Computed values

| Crystal | Symmetry | Theory | Bulk modulus [GPa] |
|---|---|---|---|
| Mg2HgZnS4 | R3m | PET-OMat-S (machine-learned potential) | 56 |
| Ti2CoNiSi2 | R3m | r2SCAN meta-GGA | 154 |
| HfNi4Zn | F-43m | PET-OMat-S (machine-learned potential) | 167 |
| Ta5Co4Mo | P4/mmm | DFT (PBEsol) | 244 |